bare GaN(10-10), O atom (in Cl2MoO2; bonded to Mo) of reacted MoO2Cl2 (split into ClMoO2 (on Ga and N) and Cl (on Ga)), coverage 1.01 per nm² by HSE06 ΔSCF on r2SCAN+rVV10 geometries (remark: its lab check passed, but had no case like this; other products may be lower; less sure, as electrons probably drifted into a level that the hole pulls down) → core-level O 1s binding energy (from the vacuum level of the adsorbate-free surface, calibrated to one measured line) 536.16 eV
Ru(0001) with a quarter monolayer of atomic oxygen adsorbed at hcp hollows in a (2×2) arrangement, surface O atom (bonded to Ru, and to Ti of the adsorbate; 0.9 Å above the adsorbate-free surface's top heavy atom) beside reacted TiI4 (split into ITi (on O and Ru) and 3 × I (on Ru)), coverage = 0.99/nm2 by RPBE ΔSCF on r2SCAN+rVV10 geometries (remark: its lab check passed, but had no case like this; other products may be lower) → core-level O 1s binding energy (from the Fermi level, calibrated to one measured line) 529.35 eV
bare monoclinic HfO2(-111), O atom (bonded to H and C, and to Hf of the surface) of intact adsorbed HCOOH, coverage 0.76 per nm² by HSE06 ΔSCF on r2SCAN+rVV10 geometries (remark: its lab check passed, but had no case like this; at best metastable, as a reacted form is lower) → core-level O 1s binding energy (from the vacuum level of the adsorbate-free surface, calibrated to one measured line) 538.26 eV, core-level O 1s binding-energy shift (relative to the substrate's own line) 2.78 eV
bare Si(100), with buckled dimers (p(2×2)), O atom (bonded to C) of intact adsorbed COS, coverage 0.85 per nm² by PBEsol ΔSCF on r2SCAN+rVV10 geometries (remark: its lab check passed, but had no case like this; partly dissociated, with a bond stretched by over 18%; less sure, as electrons probably drifted into a level that the hole pulls down) → core-level O 1s binding energy (from the vacuum level of the adsorbate-free surface, calibrated to one measured line) 536.27 eV
amorphous Al2O3 with 7.2 OH per nm², surface O atom (bonded to H and 2 Al; donating an H bond to Cl; 2.5 Å below the adsorbate-free surface's top heavy atom) beside intact adsorbed HfCl4, coverage 0.90 per nm² by r2SCAN ΔSCF on r2SCAN+rVV10 geometries (remark: its lab check passed, but had no case like this; one small patch, and a learned potential made the glass; the surface is metastable, as it has a lower form; a bond of the surface opens) → core-level O 1s binding energy (from the vacuum level of the adsorbate-free surface, calibrated to one measured line) 538.24 eV, core-level O 1s binding-energy shift (relative to the substrate's own line) 2.20 eV, initial-state part of the O 1s shift (relative to the substrate's own line) 1.59 eV, final-state (screening) part of the O 1s shift (relative to the substrate's own line) 0.61 eV
amorphous SiO2 after drying, with 1.4 free OH/nm² and exposed, strained Si centers, surface O atom (bonded to 3 Si; 3.7 Å below the adsorbate-free surface's top heavy atom) beside reacted SiHCl3 (split into Cl3Si (on O) and H (on Si)), coverage = 0.69/nm2 by PBEsol ΔSCF on r2SCAN+rVV10 geometries (remark: its lab check passed, but had no case like this; one small patch, and a learned potential made the glass; the surface is metastable, as it has a lower form; other products may be lower) → core-level O 1s binding energy (from the vacuum level of the adsorbate-free surface, calibrated to one measured line) 538.99 eV, core-level O 1s binding-energy shift (relative to the substrate's own line) 0.81 eV
bare MgO(100), surface O atom (bonded to 4 Mg, and to C of the adsorbate; 0.3 Å above the adsorbate-free surface's top heavy atom) beside intact adsorbed W(CO)6, coverage 0.71 per nm² by PBEsol ΔSCF on r2SCAN+rVV10 geometries (remark: its lab check passed, but had no case like this) → core-level O 1s binding energy (from the vacuum level of the adsorbate-free surface, calibrated to one measured line) 536.19 eV, core-level O 1s binding-energy shift (relative to the substrate's own line) 2.15 eV
amorphous Al2O3 sandwiched between Mo(110) electrodes with 6.2 additional O atoms/nm², O atom (bonded to 3 Al at 1.73 to 1.95 Å; 3.4 Å into the amorphous Al2O3 from the electrode's outer plane) in a stack by r2SCAN ΔSCF (remark: atoms' shifts narrowly missed their lab check; one small model of the interface; the stack has a lower, rebuilt form; the oxide's binding energies are probably too high) → core-level O 1s binding energy (from the Fermi level, calibrated to one measured line) 531.49 eV
hydroxylated (-111) surface of monoclinic ZrO2 with 4.5 bridging OH groups per nm², O atom (in C3H5O2; bonded to C, and to Zr of the surface) of reacted EtCOOH (split into C3H5O2 (on Zr) and H (on O)), coverage = 0.75/nm2 by HSE06 ΔSCF on r2SCAN+rVV10 geometries (remark: its lab check passed, but had no case like this; other products may be lower) → core-level O 1s binding energy (from the vacuum level of the adsorbate-free surface, calibrated to one measured line) 536.13 eV, core-level O 1s binding-energy shift (relative to the substrate's own line) 1.50 eV
MIM structure with a monoclinic HfO2(010) dielectric and TiN(001) electrodes, O atom (bonded to 3 Hf at 1.99 to 2.15 Å; 2.6 Å from the defect's centre; 4.1 Å into the monoclinic HfO2(010) from the electrode's outer plane) at interstitial N (2.1 Å into the monoclinic HfO2(010) from the electrode's outer plane) in a stack by r2SCAN ΔSCF (remark: atoms' shifts narrowly missed their lab check; one small model of the interface; the stack has a lower, rebuilt form; includes a wider rearrangement of the stack; atoms move off their sites; the oxide's binding energies are probably too high) → core-level O 1s binding energy (from the Fermi level, calibrated to one measured line) 530.93 eV
adsorbate-free Ir(111), O atom (in O2; bonded to O, and to 2 Ir of the surface) of reacted O3 (split into O2 (on Ir) and O (on Ir)), coverage = 0.98/nm2 by r2SCAN ΔSCF on r2SCAN+rVV10 geometries (remark: other products may be lower) → core-level O 1s binding energy (from the Fermi level, calibrated to one measured line) 531.25 eV
Mo(110) surface with a 1/2 ML (2×1) oxygen overlayer in threefold sites, O atom (bonded to H and C; donating an H bond to O) of intact adsorbed tBuCOOH, coverage = 0.89/nm2 by PBEsol ΔSCF on r2SCAN+rVV10 geometries (remark: its lab check passed, but had no case like this) → core-level O 1s binding energy (from the Fermi level, calibrated to one measured line) 533.17 eV
amorphous SiO2 with an amorphous HfO2 overlayer (model #2), mean line of the regular O atoms inside the amorphous SiO2 in a stack by PBEsol ΔSCF on HSE06 geometries (remark: one small model of the interface; includes this model's interface dipole) → core-level O 1s binding energy (from the valence band maximum of amorphous HfO2, calibrated to one measured line) 530.50 eV
Si-face 4H-SiC(0001) with 1 ML of H in on-top sites, O atom (in HO2; bonded to H and O) of reacted O3 (split into OH (with H from the slab, on Si) and HO2 (with H from the slab, on Si)), coverage = 1.02/nm2 by PBEsol ΔSCF on r2SCAN+rVV10 geometries (remark: other products may be lower; less sure, as electrons probably drifted into a level that the hole pulls down) → core-level O 1s binding energy (from the vacuum level of the adsorbate-free surface, calibrated to one measured line) 538.63 eV
SiO2/4H-SiC (polar faces, model 3), mean line of the regular O atoms inside the amorphous SiO2 in a stack by PBEsol ΔSCF on HSE06 geometries (remark: one small model of the interface) → core-level O 1s binding energy (from the valence band maximum of 4H-SiC, calibrated to one measured line) 531.79 eV
(111)-oriented TiN with O on every N site of the next growth layer and H attached to one of every three such O atoms, surface O atom (bonded to H and 3 Ti; donating an H bond to O, donating an H bond to S; 0.1 Å below the adsorbate-free surface's top heavy atom) beside reacted MeSO3H (split into CH3O3S (with no bond to the surface) and H (on O)), coverage = 1.08/nm2 by RPBE ΔSCF on r2SCAN+rVV10 geometries (remark: its lab check passed, but had no case like this; an idealized termination; other products may be lower) → core-level O 1s binding energy (from the Fermi level, calibrated to one measured line) 531.26 eV